Computed values

## Ag2BaNi3 in No. 191
SCAN results
remark: doubtful: it includes the strain energy of another functional's geometry
formation energy per atom: 0.19 eV/atom

## BaIn2S2Se2 in No. 66
AM05 results
remark: doubtful: it includes the strain energy of another functional's geometry
formation energy per atom: -1.03 eV/atom

## MnCoNi4 in Pmm2
LDA results
remark: doubtful
formation energy per atom: 0.02 eV/atom

## N2NbV in No. 44
r2SCAN results
formation energy per atom: -1.29 eV/atom

## NbTaW3 in No. 107
r2SCAN results
formation energy per atom: -0.08 eV/atom

## Ag2Rh3Zn in No. 123
r2SCAN results
formation energy per atom: 0.12 eV/atom

## YZn3Ga4 in P4/mmm
PBEsol results
formation energy per atom: -0.26 eV/atom

## Fe2PdPt in No. 123
PBEsol results
formation energy per atom: -0.12 eV/atom